With GGA-PBEsol, we obtain for the (11-20) surface plane of Mn-Fe-Ni compound MnFeNi in P3m1 (6.1 Å slab) (remark: doubtful) a mean distance to the nearest neighbour of 2.286 Å, a distance between the film's outermost nuclei of 4.723 Å and a shortest distance between two atoms of 2.236 Å.
Calculations on the (010) surface plane of TiSi (titanium silicide) in Cmmm (12.4 Å slab) with GGA-PBEsol yield a mean distance to the nearest neighbour of 2.617 Å, a distance between the film's outermost nuclei of 10.44 Å and a shortest distance between two atoms of 2.616 Å.
Calculations on the (10-10) surface plane of ZnTe (zinc telluride) in P63mc (11.1 Å slab) with GGA-PBEsol yield a mean distance to the nearest neighbour of 2.572 Å, a distance between the film's outermost nuclei of 10.38 Å and a shortest distance between two atoms of 2.476 Å.
Calculations on a sheet of SnGeS4 in P2/m (1 layer) with PBE+D3(BJ) yield a mean distance to the nearest neighbour of 2.461 Å, a height between the outermost atoms of 2.920 Å, a lattice constant a of 3.540 Å and a lattice constant b of 6.147 Å.
With PBE+D3(BJ), we obtain for a two-dimensional (2D) nanosheet of SnBeS2 (tin beryllium sulfide) in Cm (4 ML) a mean distance to the nearest neighbour of 2.205 Å, a height between the outermost atoms of 16.02 Å and a mean spacing of the layers of 4.403 Å.
Calculations on a (11-20)-oriented CdHgSSe surface in P3m1 (4.2 Å slab) with r²SCAN yield a mean distance to the nearest neighbour of 2.494 Å, a distance between the film's outermost nuclei of 2.713 Å and a shortest distance between two atoms of 2.456 Å.
Calculations on the (100) surface plane of Ru-Ni-Al compound RuNiAl3 in I4mm (9.2 Å slab) with GGA-PBEsol yield a mean distance to the nearest neighbour of 2.461 Å, a distance between the film's outermost nuclei of 7.926 Å and a shortest distance between two atoms of 2.332 Å.
Calculations on a (11-20)-oriented wurtzite AlAs surface in P63mc (12.0 Å slab) with GGA-PBEsol yield a mean distance to the nearest neighbour of 2.437 Å, a distance between the film's outermost nuclei of 10.45 Å and a shortest distance between two atoms of 2.406 Å.